Calculated properties

a free-standing (101) film of 8 cation layers cut from polar orthorhombic (Pca21) ZrO2, polar axis c, with 3 × (O added as a peroxide) on each face per 37 Å² cell by one-shot HSE06 on r2SCAN+rVV10 orbitals and geometries (remark: not checked against measurements) => energy of the crystal that it was cut from relative to the bulk monoclinic (P21/c) phase 62.4 meV per cation, change in ionisation energy from the bare film (from the bulk band edge, mean of both faces) 1.27 eV
the aqueous cleavage of the Si-Si bond of Si(AsH2)(SiH3)(OH)-SiH3 (a cluster model of silicon with arsenic) by water, 3 further explicit waters, in pure water, an alternative to the lowest path found, associative path by LC-ωPBE-D3(BJ)/SMD//B3LYP-D4 (remark: this method missed its lab check) => Gibbs energy barrier at 25 °C (largest rise from the reactants or any minimum reached first) 121.4 kJ/mol
a vacancy of S beside a vacancy of S across the layer in free-standing monolayer 1T-PtS2 by r2SCAN+rVV10 with spin–orbit coupling (remark: such values missed their lab check) => transition level above valence band (+1/0) 0.23 eV, transition level below conduction band (+1/0) 1.79 eV, transition level relative to the vacuum level (+1/0) -6.37 eV, transition level above valence band (0/-1) 1.61 eV, transition level below conduction band (0/-1) 0.40 eV, transition level relative to the vacuum level (0/-1) -4.98 eV
amorphous InGaZnO4 of low density (5.53 g/cm³), In atom (bonded to 6 O at 2.06 to 2.43 Å), defect-free, quenched sample 3 by DFT (r2SCAN) (remark: such values missed their lab check, which had only other elements; a learned potential made the glass) => quadrupole coupling C_Q of ¹¹⁵In -200 MHz, field-gradient asymmetry η 0.29
isolated slab with 7 metal-atom layers built from bulk P21/c HfO2 in the (-101) orientation, bare surfaces by r2SCAN on r2SCAN+rVV10 geometries (remark: not checked against measurements) => surface energy (mean of both faces) 1.6 J/m², energy relative to the bulk monoclinic (P21/c) phase 499.8 meV per cation, magnitude of the difference between its faces' vacuum levels 0.00 eV
a-In–Ga–Zn–O with cation ratio In:Ga:Zn = 3:1:2, O atom (bonded to 3 In and 1 Zn at 2.09 to 2.29 Å), quenched sample no. 2, free of defects by r2SCAN with semicore states (remark: such values missed their lab check; a learned potential made the glass) => quadrupole coupling C_Q of ¹⁷O 4.08 MHz
pair of neutral Mn and Xe atoms in vacuum, energetically most favorable electronic state identified by scalar-relativistic r2SCAN => highest occupied orbital energy (0.3 Å apart) -3.57 eV, highest occupied orbital energy (0.35 Å apart) -5.14 eV, highest occupied orbital energy (0.4 Å apart) -5.90 eV, highest occupied orbital energy (0.45 Å apart) -6.40 eV, highest occupied orbital energy (0.5 Å apart) -5.22 eV, highest occupied orbital energy (0.6 Å apart) -5.12 eV
SiO2 on Si0.75Ge0.25(001) strained to Si, Si dangling bond (backed by two Si and one Ge, a centre of the Pb family) near the interface, 0.9 Å into the Si0.75Ge0.25 from interface 1, total charge 0, reaction: Si-H → H in one of that atom's back bonds by RPBE + transition-state theory with a kT/h prefactor (remark: one path at one site in one model; the same calculation in HSE06 missed its lab check) => log10 of the zero-point-corrected forward rate per second (at 125 °C) -7.5, log10 of the zero-point-corrected forward rate per second (at 400 °C) 1.1
O-covered Pt(111) at a coverage of 5.0 O atoms/nm², starting from the clean surface, reaction O(g) → O(surface), lateral cell area of 0.80 nm² by rev-vdW-DF2//r2SCAN+rVV10 (remark: r2SCAN+rVV10 missed its lab check; r2SCAN+rVV10's magnetism here may be an artefact) => mean reaction energy (from zero up to this coverage) -4.21 eV
wurtzite GaN co-doped with Zn (8.33% of cation sites) and Si (8.33% of cation sites), (0001) thin film under -2% biaxial strain, one quasirandom Ga40Zn4Si4N48 supercell by r2SCAN+rVV10 (remark: not checked against measurements) => lattice constant a 3.099 Å, lattice constant c 5.210 Å
a-In–Ga–Zn–O with cation ratio In:Ga:Zn = 1:3:6, Zn atom (bonded to 4 O; 3.54 Å from the defect) at an O vacancy (charge 0; the missing O was bonded to 2 Ga and 1 Zn; nearest metals Ga at 1.3 Å, Ga at 1.3 Å, Zn at 3.0 Å, Zn at 3.0 Å and Zn at 3.5 Å) by DFT (r2SCAN) (remark: such values missed their lab check; a learned potential made the glass; includes a lasting rearrangement of the glass) => quadrupole coupling C_Q of ⁶⁷Zn 35.8 MHz, field-gradient asymmetry η 0.43
Ru at the coincidence interface of Mo(110) with TiN(001), one solute atom per 0.84 nm², matched at 12:10 surface cells, rotated by 26.2°, TiN strained by -1.9% and -4.1% by DFT (r2SCAN) (remark: not checked against measurements; an idealized interface, with no sites tried inside the TiN; the fracture surfaces are metastable) => free-surface segregation energy from a substitutional site in bulk Mo (negative if bound) (solute on the TiN fracture surface) 2.55 eV
substitutional Ta at the Si site 2.1 Å below the Ru/Si-terminated CsCl-type RuSi(110) surface by rev-vdW-DF2 (remark: this method missed its lab check on pure metals) => substitution energy (Ta taken from solid Ta, Si returned to solid Si) 0.08 eV, segregation energy (from the like site 4.2 Å deep, negative if this site is favored) -0.32 eV
single-atom O adsorbate on the S face of unsupported Janus 2H MoSSe monolayer by dielectric-dependent range-separated hybrid r2SCAN => most stable charge with Fermi level in mid gap 0.00 e, only stable charge 0.00 e
clean Si(001)-(2×1) surface, band of the antisymmetric deformation of CH3 bonded to Si (2 modes per cell) at the reacting site after the step SiH3CH3(g) → SiH2CH3* + H* (at the two atoms of one dimer (bare Si and bare Si)), lateral cell size 2.4 nm² by r2SCAN+rVV10 (remark: the product may have lower forms) => harmonic wavenumber of the band's lowest mode 1436 cm-1, harmonic wavenumber of the band's highest mode 1440 cm-1
Ge4Se3S (P-1, No. 2), Cl dopant on a S site (Cl(S)), ordered compound, μi set to the pure elements by rev-vdW-DF2 with HSE06 band edges (remark: not checked against measurements) => formation energy with Fermi level in mid gap -0.11 eV, most stable charge with Fermi level in mid gap 1 e